First-principles data

| Crystal | Symmetry | Case | Theory | Remark | Result |
|---|---|---|---|---|---|
| Hg₂PoSe | P2/m | - | r2SCAN+rVV10 | - | total magnetic moment per atom 0.00 μB/atom |
| Mg₈Ni₃Mn₂O₁₃ | P1̄ | temperature: 300 | Boltzmann equation in PET-OMat, on a structure that the potential relaxed and DFT didn't | without scattering by spins | average lattice thermal conductivity at 300 K from the Boltzmann transport equation with a machine-learned potential 9.60 W/m·K; lattice thermal conductivity along the most conductive direction at 300 K from the Boltzmann transport equation with a machine-learned potential 10.24 W/m·K; min. principal κ_L (300 K, BTE, MLIP) 8.43 W/m·K; ratio of κ_L along the most conductive direction to that along the least conductive at 300 K (Boltzmann transport, ML interatomic potential) 1.21; average lattice thermal conductivity without isotope scattering at 300 K from the Boltzmann transport equation with a machine-learned interatomic potential 9.75 W/m·K; κ_ph(300 K) along a from Boltzmann transport with a machine-learned force field 10.17 W/m·K |